compound	symmetry	case	method	remark	result	lab value
PdPtGe₂	Pmn2₁	(001) in-plane biaxial strain of -0.75%	DFT (PBEsol)	-	density of states N(E) averaged over approximately EF ± 0.2 eV 0.263 states/eV per atom; strain-induced change in total energy 1.269 meV/atom; half-trace of the in-plane stress tensor (compression negative) -1.637 GPa	-
Nb3Si2	P4/mbm	+0.8% biaxial strain in the (100) plane	LAK	-	density of states N(E) averaged over approximately EF ± 0.2 eV 0.607 states/eV per atom	-
Ir₃FeV₂	Cmmm	-	AM05	doubtful	density of states N(E) averaged over approximately EF ± 0.2 eV 0.775 states/eV per atom; spin polarization near the Fermi level -25.57 %; largest local spin magnetic moment μ_spin 1.879 μB	-
Ni₅Sc	P6/mmm	+4.5% shear, axes [11̄00] and [112̄0]	r2SCAN+rVV10	-	density of states N(E) averaged over approximately EF ± 0.2 eV 0.728 states/eV per atom; spin polarization near the Fermi level -50.86 %; largest local spin magnetic moment μ_spin 0.475 μB	-
AlMn	Pm3̄m	(001) in-plane biaxial strain of +2.4%	r2SCAN meta-GGA	-	density of states N(E) averaged over approximately EF ± 0.2 eV 0.527 states/eV per atom; average band velocity magnitude at EF 5.433 10⁵ m/s; spin polarization near the Fermi level -42.39 %; largest local spin magnetic moment μ_spin 3.390 μB	unstrained AlMn (τ, P4/mmm): ordered moment = 1.94 μB (for Mn)
PtPdTa₆	Pm3̄	under uniaxial strain of -1.6% in the [111] direction	BEEF-vdW	-	density of states N(E) averaged over approximately EF ± 0.2 eV 1.065 states/eV per atom; strain-induced change in total energy 2.784 meV/atom; uniaxial stress (tension positive) -3.144 GPa	-
TlZnAgPd	F4̄3m	-	r2SCAN meta-GGA	-	density of states N(E) averaged over approximately EF ± 0.2 eV 0.341 states/eV per atom; average band velocity magnitude at EF 9.872 10⁵ m/s; G_VRH 4.53 GPa; Young's modulus (Voigt–Reuss–Hill average) 13.40 GPa; elastic stiffness c11 100.2 GPa; elastic stiffness c12 98.50 GPa	-
AgRh₆Cr	P4/mmm	-	MS-PBEl	-	density of states N(E) averaged over approximately EF ± 0.2 eV 0.988 states/eV per atom; spin polarization near the Fermi level 25.55 %; largest local spin magnetic moment μ_spin 2.228 μB	-
Rh2Pd3	R-3m	at 8 GPa	DFT-LDA	-	density of states N(E) averaged over approximately EF ± 0.2 eV 1.672 states/eV per atom	-
Mo₅Nb₂	C2/m	(001) in-plane biaxial strain of -3%	r2SCAN meta-GGA	-	density of states N(E) averaged over approximately EF ± 0.2 eV 0.499 states/eV per atom; strain-induced change in total energy 42.77 meV/atom; half-trace of the in-plane stress tensor (compression negative) -14.43 GPa	-
Zr4AuAsO2	P-6m2	-	DFT (PBEsol)	-	density of states N(E) averaged over approximately EF ± 0.2 eV 0.412 states/eV per atom	-
Mg2Sc2Ti	I4/mmm	+0.75% shear strain between [001] and [110]	TPSS	-	density of states N(E) averaged over approximately EF ± 0.2 eV 0.833 states/eV per atom	-
InIrSr₂O₆	C2/m	-	MGGAC	-	density of states N(E) averaged over approximately EF ± 0.2 eV 0.199 states/eV per atom; spin polarization near the Fermi level -99.16 %; largest local spin magnetic moment μ_spin 1.205 μB	-
PbFe₅	Cmmm	-	DFT (PBEsol)	-	density of states N(E) averaged over approximately EF ± 0.2 eV 0.791 states/eV per atom; spin polarization near the Fermi level -30.19 %; largest local spin magnetic moment μ_spin 2.543 μB	-
AgTa	Cmme	-	DFT-LDA	-	density of states N(E) averaged over approximately EF ± 0.2 eV 0.711 states/eV per atom; average band velocity magnitude at EF 4.534 10⁵ m/s	-
MoNbB₂	Amm2	in the unit cell of CrMoB₂	r2SCAN+SOC	-	density of states N(E) averaged over approximately EF ± 0.2 eV 0.319 states/eV per atom	-